Computed values

Calculations on ZnTe (P6422) with r2SCAN+rVV10 yield a calculated density of 6.29 g/cm^3, an E$_{hull}$ (compound itself excluded from the hull) of 141 meV per atom and an atomization energy per atom of 2.49 eV per atom. Measurements on ZnTe (F-43m) find a density of 5.72 g/cm³ and a cohesive energy of 2.28 eV per atom (printed per chemical bond, four bonds per atom pair).
With r2SCAN, we obtain for the palladium copper silicide Pd$_{2}$CuSi (Cmcm) an E$_{form}$ of -0.43 eV per atom.
Calculations on the magnesium zinc nitride Mg$_{2}$ZnN$_{2}$ (P$\bar{4}$m2) with r2SCAN yield a volume per atom of 12.6 Å^3/atom.
Calculations on titanium dibromide (P$\bar{3}$m1) with r2SCAN+U+rVV10 yield a calculated direct band gap of 2.24 eV.